a-InGaZnO4 (low density, 4.75 g/cc), O atom (bonded to 1 In, 1 Ga and 1 Zn; 2.58 Å from the defect) at interstitial H (charge -1; as a hydroxyl; nearest metals Zn at 2.5 Å, In at 2.6 Å, Zn at 2.6 Å, In at 3.0 Å and Zn at 3.0 Å) by r2SCAN (remark: not checked against measurements; a learned potential made the glass; it may ionize in a larger cell; metals trap two of the electrons, and in HSE06 such forms are almost never as stable as charge +1; without the cell's charged background, about 0.2 eV higher per unit of positive charge; with the core hole its sign may differ) => initial-state oxygen 1s core-electron binding energy minus its mean value in the film without defects 0.03 eV, O 1s binding energy shift in the initial-state approximation, relative to the same atom without the defect -0.08 eV
α-Al2O3(0001) slab with a fluorinated surface holding 10.2 F per nm², reaction Al(OCH3)2* + F* + Si(CH3)3(OCH3)(g) → Al(OCH3)3* + SiF(CH3)3(g) at a top Al atom (originally bonded to 3 F and 3 O), after surface restructuring, in a cell of 1.37 nm² by r2SCAN+rVV10 (remark: not checked against measurements; the starting site has a lower form; the surface has many rebuilt forms, and lower ones may exist) => reaction energy of the ligand's uptake -0.44 eV
2H-AlN, S-for-N substitution (S_N), defect charge +1, concentration 1e20 cm⁻³, carrier-phonon scattering not included by HSE06 (partly with r2SCAN force constants) + T-matrix and Boltzmann transport (remark: the same calculation in r2SCAN missed its lab check on dopants that give free carriers; the defect's scattering is probably a little low) => mean phonon scattering rate at 2 THz due solely to defect-induced IFC changes 0.13 ns⁻¹, mean phonon scattering rate at 3 THz due solely to defect-induced IFC changes 0.84 ns⁻¹, mean phonon scattering rate at 4 THz due solely to defect-induced IFC changes 3.7 ns⁻¹, mean phonon scattering rate at 6 THz due solely to defect-induced IFC changes 94 ns⁻¹, mean phonon scattering rate at 8 THz due solely to defect-induced IFC changes 91 ns⁻¹, mean phonon scattering rate at 12 THz due solely to defect-induced IFC changes 61 ns⁻¹
Ta2C (P-3m1), Mo migration by the interstitial mechanism by r2SCAN => Bader charge of Mo in the lowest-energy configuration -1.17 e, magnetic moment of Mo in the lowest-energy state 0.0 Bohr magnetons, defect relaxation volume in the ground state 22.7 Å^3, d_min(Mo-C) in the lowest-energy configuration 2.41 angstrom, d_min(Mo-Ta) in the lowest-energy configuration 2.42 angstrom
Al (Fm-3m), N trapped at a vacancy, N next to 4 Al by r2SCAN => Bader charge on N -2.46 e, V_Bader(N) 15.5 Å^3
SiSiSi_ads on iridium (111) by optB88-vdW//rev-vdW-DF2 (remark: the same calculation in rev-vdW-DF2 missed its lab check; an adsorbate's atoms are at most weakly bonded to each other; some starts fell apart, so it may be short-lived) => formation energy ΔE_f with respect to gaseous SiH4 and H2 -4.11 eV
reaction SiH2F* → SiH2* + F* on Ru/Si-terminated CsCl-type RuSi(110) by optB88-vdW//rev-vdW-DF2 (remark: the same calculation in rev-vdW-DF2 missed its lab check) => reaction barrier measured from the adsorbed reactant 0.83 eV
amorphous phase of In-Ga-Zn-O with 4:2:3 cation stoichiometry, In atom (bonded to 5 O; 2.71 Å from the defect) at interstitial H (charge -1; as a hydroxyl; nearest metals In at 2.6 Å, In at 2.7 Å, In at 3.0 Å, Zn at 3.0 Å and In at 3.2 Å) by LAK on r2SCAN geometries (remark: such values missed their lab check, which had only other elements; a learned potential made the glass; metals trap two of the electrons, and in HSE06 such forms are almost never as stable as charge +1) => quadrupole coupling constant C_Q of ¹¹⁵In 261 MHz
amorphous phase of In-Ga-Zn-O with 1:3:2 cation stoichiometry, O atom (neighbours Ga at 1.85 Å (which has 4 O), Ga at 1.94 Å (4 O), Ga at 1.98 Å (4 O); 2.43 Å from the defect) at an O vacancy (charge +2; the missing O was bonded to 2 In and 1 Ga; nearest metals Ga at 2.0 Å, Ga at 2.4 Å, In at 2.4 Å, In at 3.0 Å and Ga at 3.0 Å) by r2SCAN (remark: such values missed their lab check; a learned potential made the glass; includes a lasting rearrangement of the glass) => ¹⁷O QCC (C_Q) 5.01 MHz, quadrupolar asymmetry 0.15
bare GaAs(110), C atom (bonded to H and 2 C) of intact adsorbed acetylacetone (enol), coverage 0.74 per nm² by r2SCAN+rVV10 => length of the C–H bond 1.08 angstrom, shortest C–C bond length 1.38 angstrom, length of the longest carbon–carbon bond 1.41 angstrom, vertical distance above the highest heavy atom of the adsorbate-free surface 3.1 angstrom
dissociative attachment process e + PbCl4 → Cl⁻ + PbCl3 in the gas phase by CCSD(T)//ωB97X-D3(BJ) (remark: not checked against measurements) => 0 K thermochemical limit for the reaction -0.95 eV
unsupported (101) nanosheet comprising 8 cationic layers of orthorhombic Pca21-ZrO2, polar axis c, with 1 × (3 O replaced by 2 N) on each face per 37 Å² cell, faces named by its polarization as cut by r2SCAN+rVV10 (remark: not checked against measurements; the film left that phase as it relaxed, and what it became depends on the search) => average metal–nitrogen bond distance for N bonded to 3 cations at the negatively poled surface 2.13 angstrom, average net Bader charge of N with 3 cation neighbors at the P− surface -1.74 e, average metal–oxygen bond distance for O bonded to 3 cations at the negatively poled surface 2.12 angstrom, average net Bader charge of O with 3 cation neighbors at the P− surface -1.32 e